According to r2SCAN, the H<sub>i</sub> defect in β-silicon nitride in P6<sub>3</sub>/m, #176 (total magnetic moment 1 μB for q = 0 and 0 μB for q = -1, metastable configuration at q = 0) (remark: one charge is never the lowest (negative U); from an extrapolated curve; such values missed their lab check) has a reorganisation energy λ for q = 0, starting at the q = -1 equilibrium geometry of 1.27 eV and a Huang-Rhys parameter for charge state 0, from the relaxed geometry of charge state -1 of 19. According to r2SCAN on HSE06 geometries, the Ge<sub>Al</sub>-V<sub>Al</sub> complex in alpha-aluminium oxide (charge -1, spin 1/2, about C1 symmetry, nucleus: O with 4 Al at 1.87 to 2.02 Å, 2.5 Å from the atom with the most spin) has an eQV_zz/h at the ¹⁷O nucleus of -0.98 MHz and a Voronoi atomic spin population ρ of 0.120 electrons. According to r2SCAN + SOC, hexagonal La<sub>7</sub>Pt<sub>3</sub> in P6<sub>3</sub>mc, #186 (r2SCAN-relaxed structure) has an average carrier speed at the Fermi level of 1.82 ×10⁵ m/s. According to rev-vdW-DF2, the band of the bend of NH bonded to N and two Ru (the lower in wavenumber of 2 such; one mode per cell) at the reacting site after the step N2H4 → NHNH2* + H* (N2H4 dissociates at a bond to H) on uncovered (0001) face of ruthenium (1.0 nm² per periodic cell) (remark: such values missed their lab check in r2SCAN+rVV10; the product may have lower forms) has a harmonic vibrational wavenumber ν̃ of 685 cm-1. According to r2SCAN, the V<sub>Si</sub>-Li<sub>i</sub> complex in c-silicon (net spin moment: 2 μB for charge -1, 1 μB for charge -2) (remark: the spin is unsure; one charge would lose its carrier to a band; such values missed their lab check) has an emission FWHM at 0 K for hole capture in charge state -2 of 0.08 eV. At the PBE0-D3(BJ)//ωB97X-D3(BJ) level, the reactant complex of the gas-phase ligand exchange PtF6 + AlH3 → PtHF5 + AlH2F (triplet) (remark: not checked against measurements; strong spin-orbit coupling is left out) shows a relative enthalpy at 298 K (vs. separated reactants) of -325.1 kJ/mol. At the ωB97X-D3(BJ) level, a reaction intermediate of AlCl3 + AlH(CH3)2 → AlHCl2 + Al(CH3)2Cl (ligand exchange, gas phase) (singlet, with both the old and the new bonds) shows a ΔS with respect to the free reactants at 298 K and 1 bar of -167.2 J/(mol K), an Al–Al distance (additional bond between the reactants) of 2.78 angstrom, a Mayer bond index of the additional Al–Al bond between the reactant fragments of 0.20 and a Hirshfeld partial charge summed over the first reactant's atoms of -0.06 e. At the HSE06 + transition-state theory with a kT/h prefactor level, an O vacancy near the interface of nitrided SiO2 on Si(001) (0.2 Å into the amorphous SiO2 from interface 1, total charge 0, reaction: Si-Si + H2 → Si-H + H-Si) (remark: one path at one site in one model; an end point may not be fully relaxed; more than one step, with one saddle converged; not checked against measurements) shows a decadic logarithm of the ZPVE-corrected rate constant of the reverse reaction in s⁻¹ at 125 °C of -8.4 and a decadic logarithm of the ZPVE-corrected rate constant of the reverse reaction in s⁻¹ at 400 °C of 0.5. At the rev-vdW-DF2 level, loss of a C atom from COH* to the Al-terminated Al<sub>3</sub>Ta(110) surface, leaving OH* + C* (remark: not checked against measurements) shows a ΔE<sub>r</sub> (each adsorbed species calculated separately) of -1.27 eV. At the r2SCAN+rVV10 level, the reaction O-SiH(NMe2)2* → O-SiH(NMeCH2)* + HNMe2 (hydrogen transfer between ligands; following O-H* + SiH(NMe2)3 → O-SiH(NMe2)2* + HNMe2; the grafted Si is bonded to one O of the surface) on amorphous SiO<sub>2</sub> with an areal OH density of 4.1 groups/nm² (in-plane supercell area 1.45 nm²) (remark: one patch of a glass that a learned potential made; other bonds change too) shows a ZPE(separated products) − ZPE(initial state) of -0.10 eV. According to r2SCAN ΔSCF on r2SCAN+rVV10 geometries, a surface Zn atom (bonded to 3 O, and to Cl of the adsorbate; 1.6 Å below the adsorbate-free surface's top heavy atom) beside intact adsorbed AlMe2Cl on bare a-InGaZnO<sub>4</sub> surface (adsorption density 0.86 nm⁻²) (remark: its lab check passed, but had no case like this; one small patch, and a learned potential made the glass; at best metastable, as a reacted form is lower) has a Zn 2p3/2 BE shift from the substrate signal of 0.36 eV, a Zn 2p3/2 core-level shift excluding final-state screening, relative to the same line of the substrate of 0.28 eV and a relaxation contribution to the Zn 2p3/2 chemical shift with respect to the substrate peak of 0.08 eV. According to HSE06 on r2SCAN geometries, an O atom (bonded to 4 In at 2.15 to 2.39 Å) in amorphous form of In<sub>2</sub>O<sub>3</sub> (melt-quench model no. 4, without defects) (remark: such values missed their lab check; a learned potential made the glass) has a C_Q(¹⁷O) of 3.56 MHz. At the r2SCAN level, the Σ83 (735)[11-2] symmetric tilt grain boundary in fcc Au (remark: not checked against measurements) shows an ideal work of separation of 1.64 J m-2. At the r2SCAN level, an O atom (bonded to 1 In, 1 Ga and 1 Zn; 2.81 Å from the defect) at an O vacancy holding one H (charge -1; as H on metal; the missing O was bonded to 2 In, 1 Ga and 1 Zn; nearest metals Zn at 1.9 Å, In at 2.0 Å, In at 2.5 Å, Ga at 2.6 Å and Zn at 3.2 Å) in amorphous indium gallium zinc oxide with an atomic ratio of In:Ga:Zn = 2:1:2 (remark: not checked against measurements; a learned potential made the glass; metals trap two of the electrons, and in HSE06 such forms are almost never as stable as charge +1; without the cell's charged background, about 0.2 eV higher per unit of positive charge; with the core hole its sign may differ) shows an O 1s binding energy shift in the initial-state approximation, relative to the O mean in the pristine film of -0.21 eV and an O 1s binding energy shift in the initial-state approximation, relative to the same atom without the defect of 0.13 eV. At the LAK on r2SCAN geometries level, an In atom (bonded to 6 O at 2.10 to 2.34 Å) in amorphous indium gallium zinc oxide with an atomic ratio of In:Ga:Zn = 1:3:6 (melt-quench model no. 1, without defects) (remark: such values missed their lab check, which had only other elements; a learned potential made the glass) shows a C_Q(¹¹⁵In) of -162 MHz. At the RPBE//rev-vdW-DF2 level, bond scission in Ta(NH<sub>2</sub>)Br<sub>2</sub>* to give TaBr<sub>2</sub>* and NH<sub>2</sub>* on the N-terminated ε-TaN(10-11) slab (remark: this method puts whole depositions too far uphill) shows a ΔE<sub>r</sub> (each adsorbed species calculated separately) of -0.35 eV.